| crystal | symmetry | case | method | result |
|---|---|---|---|---|
| Ca4Sb2S | I-42d | - | HSE06 | magnetic moment 0.00 μB/atom |
| Mg4Hg11CoS16 | No. 121 | (1 1 0)-oriented surface | r2SCAN+rVV10 | surface energy 0.47 J/m2 |
| CaNb2O4 | Pbcm | - | r2SCAN | magnetic moment 0.00 μB/atom |
| Li2CdSnTe4 | No. 121 | - | HSE06+D3 | volume 30.4 Å³/atom |